First-principles data

r²SCAN+U predicts that NaMn2O4 [Pnma] has a modulus of elasticity in shear of 74 GPa and a Young's modulus (Y) of 184 GPa.